## La₂PbI₂ (space group No. 164), neutral Pb on the La site (Pb_La), 35-atom simulation cell, with respect to the elemental phases
rVV10 results
formation enthalpy: 2.04 eV

## bandylite (H₄CuBO₄Cl), neutral missing B atom (v_B), 44-atom simulation cell, with respect to the elemental phases
HSE06 results
remark: doubtful: it includes the strain energy of another functional's geometry
formation enthalpy: 12.30 eV

## Ca5TaN4F2 (space group Amm2), neutral Ca vacancy (4-fold site), 36-atom cell, from the pure elements
HSE06 results
remark: doubtful: it includes the strain energy of another functional's geometry
formation enthalpy: 0.43 eV

## GaAl₃Sb₄ (space group No. 156), neutral missing Sb atom (v_Sb) (site 1 of 4), 32-atom simulation cell, with respect to the elemental phases
vdW-DF2 results
remark: doubtful: it includes the strain energy of another functional's geometry
formation enthalpy: 2.25 eV